First-principles data

Within revTPSS, the (010) face of Al2GaPAs2 (Imm2, #44) (11.9-Å-thick slab) is found to have an ionization potential (IP) of 5.32 eV. Within DFT-r2SCAN, MnCr2WO8 (Cmmm, #65) (remark: not the ground state) is found to have a density of states within about 0.4 eV of the Fermi energy of 0.233 states/eV per atom, a DOS spin polarization near EF of 96.34 % and a max. atomic spin moment ms of 2.928 μ_B.